Computed values

Formula & Space group & System & Functional & Remark & Valence band maximum below the vacuum level [eV] \\
\hline
cesium potassium rhodium chloride Cs$_{2}$KRhCl$_{6}$ & Fm$\bar{3}$m, No. 225 & (110) surface plane, d$_{slab}$ = 14.9 Å & r²SCAN & - & 5.67 \\
NaBTiO$_{4}$(100) surface & I$\bar{4}$, No. 82 & d$_{slab}$ = 7.4 Å & HISS & - & 6.75 \\
GaHgSbTe(11$\bar{2}$0) surface & R3m, No. 160 & d$_{slab}$ = 4.4 Å & r²SCAN & - & 5.25 \\
barium thallium arsenide BaTlAs & P3m1, No. 156 & (11$\bar{2}$0) surface plane, d$_{slab}$ = 11.5 Å & HSE06 & - & 3.61 \\
HgNaPS$_{4}$(100) surface & I$\bar{4}$, No. 82 & d$_{slab}$ = 9.5 Å & HSE06 & doubtful: the cells may differ in a second way, such as a distortion that only some of them made, so their differences needn't come from the stated change & 6.41 \\
Pb5SSe2Te2 & Immm & (001) surface, 11.0 Å film & vdW-DF2 & - & 4.66 \\
potassium mercury aluminum sulfide KHg$_{2}$AlS$_{4}$ & I222, No. 23 & (100) surface plane, d$_{slab}$ = 12.8 Å & vdW-DF2 & - & 6.28 \\
YF3 & P-3c1 & (0001) surface, 6.9 Å film & r2SCAN+SOC & - & 9.23 \\
barium lanthanum copper sulfide BaLaCuS$_{3}$ & P2$_{1}$/m, No. 11 & (010) surface plane, d$_{slab}$ = 4.1 Å & HSE12s & - & 5.01 \\
lead tin sulfide Pb$_{3}$SnS$_{4}$ & P2$_{1}$/m, No. 11 & (010) surface plane, d$_{slab}$ = 6.2 Å & HSE06 & - & 4.76 \\
Na3Sr2CaSb2Bi & Amm2 & (010) surface, 7.0 Å film & AM05 & - & 2.20 \\
Pd2SeS3 & P21 & (100) surface, 5.8 Å film & r2SCAN+rVV10 & - & 5.53 \\